First-principles data

| crystal | case | functional | remark | result |
|---|---|---|---|---|
| amorphous SiO2 with 4.1 OH per nm² | surface O atom (bonded to H and Si, and to Ti of the adsorbate; 0.4 Å below the adsorbate-free surface's top heavy atom) beside intact adsorbed TiF4, coverage 0.69 per nm² | HSE06 ΔSCF on r²SCAN+rVV10 geometries | its lab check passed, but had no case like this; one small patch, and a learned potential made the glass; the surface is metastable, as it has a lower form | oxygen 1s ionisation energy referred to the adsorbate-free surface's vacuum level after calibration against a single measured line 539.57 eV; O 1s binding energy shift relative to the substrate peak 1.40 eV |
| (1̄11)-oriented monoclinic HfO₂ after surface hydroxylation (2.3 × 10¹⁴ terminal and 2.3 × 10¹⁴ bridging OH groups/cm²) | O atom (bonded to C, and to Hf of the surface) of intact adsorbed EtCOOH, areal coverage of 0.76 per square nanometer | r²SCAN ΔSCF on r²SCAN+rVV10 geometries | its lab check passed, but had no case like this; at best metastable, as a reacted form is lower | oxygen 1s ionisation energy referred to the adsorbate-free surface's vacuum level after calibration against a single measured line 537.46 eV; O 1s binding energy shift relative to the substrate peak 2.25 eV; initial-state contribution to the substrate-referenced oxygen 1s binding-energy shift 1.03 eV; final-state relaxation term in BE(O 1s) − BE(substrate O 1s) 1.22 eV |